Calculated properties

GGA-PBEsol run on Cd3HgSTe3 (Pmm2) finished: formation energy from the elements = -0.3 eV/atom
PBEsol+U run on MnRb2Te2 (#72), (001) in-plane biaxial strain of -2.25%, no out-of-plane cell relaxation finished: maximum atom-resolved spin moment = 4.491 μ_B
MACE-MPA-0+D3(BJ) (machine-learned potential) run on hexagonal lithium phosphide, +1% biaxial strain parallel to (11-20) finished: E(ε) − E(0) = 0.968 meV atom⁻¹, ⟨σ∥⟩ (tension positive) = 1.102 GPa
GGA-PBE run on GeLi8O6 (#148) finished: me* = 0.66 mₑ
GGA-PBEsol run on ordered W0.75Mo0.25O3 (#75), (100) in-plane biaxial strain of -3%, no out-of-plane cell relaxation finished: E(ε) − E(0) = 16.38 meV atom⁻¹, ⟨σ∥⟩ (tension positive) = -7.395 GPa
GGA-PBEsol run on BaCaSi4 (C2221) finished: lattice constant a = 9.104 Å, cell parameter along the b axis = 9.298 Å, lattice constant c = 6.523 Å, density = 3.486 g/cm³, mean nearest-neighbor separation = 2.641 Å, minimum distance from Ba to its nearest neighbors = 3.241 Å
SevenNet-l3i5 (machine-learned potential) run on AlGaN3Sc (#44) finished: minimum optical phonon frequency ω_min at the Γ point (imaginary modes negative) = 103.2 cm^-1
GGA-PBEsol run on InKTe2 (#140) finished: orientationally averaged effective hole mass (harmonic average) = 0.628 mₑ
PET-MAD-S 1.6 (machine-learned potential) run on ordered Si0.5Ge0.25Sn0.25 (#25), +3% biaxial strain parallel to (001) (remark: without LO-TO splitting) finished: highest-frequency Γ mode without LO–TO splitting = 427 cm^-1
B3LYP run on cubic GeTe (Fm-3m) (remark: doubtful: the step to a band edge, which was taken from another method's bands, may not hold here) finished: theoretical direct band gap = 0.943 eV
GGA-PBEsol run on ordered Hf0.5Zr0.5Se2 (#125) finished: density = 7.010 g/cm³, mean nearest-neighbor separation = 2.628 Å, lattice constant a = 6.569 Å, lattice constant c = 6.430 Å, average nearest-neighbor distance at the 10-coordinate Se site = 3.121 Å
r2SCAN+D3(BJ) run on GaP (P63mc), on the lattice of InP finished: bulk modulus K = 26 GPa [experiment: unstrained GaP (cubic, F-43m): bulk modulus = 89 GPa]